Computed values

Crystal  Space group  System  Functional  Remark  E_surf [J/m2]  measured
Al2NiPt  #225  (331)-oriented surface, no spin  r2SCAN+rVV10  -  1.8  -
Ni2AlSi3  P-3m1  (0001) surface, no spin  r2SCAN  -  1.4  -
NiS  P42/m  (100) surface, no spin  r2SCAN  -  0.9  -
Ba5BiGeNaO2  #58  (031)-oriented surface  r2SCAN  -  0.6  -
Heusler Fe2SnTi  #225  (110)-oriented surface  r2SCAN+rVV10  -  1.9  -
Ga2Ni  #225  (331)-oriented surface, no spin  r2SCAN  -  1.4  -
AuBa2O3  #63  (401)-oriented surface  r2SCAN+rVV10  may be polar  0.9  -
Al3O7P  #160  (10-11)-oriented surface  r2SCAN  may be polar  2.0  -
molybdic oxide-II  #11  (001)-oriented surface  r2SCAN+U  -  0.1  -
BaLu2O4  #62  (100)-oriented surface  r2SCAN  -  1.0  -
cubic strontium molybdenum trioxide  #221  (100)-oriented surface  r2SCAN  -  1.3  -
Ge23N32Ti  #215  (100)-oriented surface  r2SCAN  -  1.9  -
AgIn7O24Y8  #2  (01-1)-oriented surface  r2SCAN  -  1.2  -
BeRe3N6  Cmc21  (203) surface  r2SCAN  -  1.4  -
AsAu2P2  #12  (010)-oriented surface  r2SCAN  -  0.8  -
AcNi2As2  I4/mmm  (001) surface, no spin  r2SCAN  -  1.1  -
HfO6W2  #14  (11-1)-oriented surface  r2SCAN  -  1.6  -
GeLu12O42SiZr10  #8  (111)-oriented surface  r2SCAN  -  1.3  -
CaPdGe3  Pm-3n  (111) surface  PBEsol  -  0.8  -
TaNbN2  P-6m2  (10-11) surface  r2SCAN  -  2.5  -
CuCd2ZnS4  I-42m  (102) surface  r2SCAN  -  0.5  -
SeZr3  #86  (231)-oriented surface  r2SCAN  -  1.5  -
BEL  #15  (100)-oriented surface  r2SCAN  -  1.1  -
HgIn6Te4  #2  (11-2)-oriented surface  r2SCAN+rVV10  -  0.4  -
zeta-niobia  -  (111)-oriented surface  r2SCAN  -  0.8  -
In2HfBr6  Fm-3m  (110) surface  r2SCAN  perhaps lowered by a distortion  0.0  -
rhombohedral elemental bismuth  -  (01-12)-oriented surface  r2SCAN+rVV10  -  0.4  Bi (phase not stated): mean surface energy = 0.55 J/m² (523 K)
C4O2Ti5  #12  (001)-oriented surface  r2SCAN  -  0.8  -
Ga4GeSb2Te  I-42m  (101) surface  r2SCAN+rVV10  -  0.8  -
Mo2Tc2C3  P63/mmc  (10-12) surface  r2SCAN  -  3.4  -
AlC3Ta2Ti2 MAX phase  -  (0001)-oriented surface  r2SCAN  -  2.6  -
Cd6InLi3Se8Te4Tl2  #3  (130)-oriented surface  r2SCAN+rVV10  -  0.5  -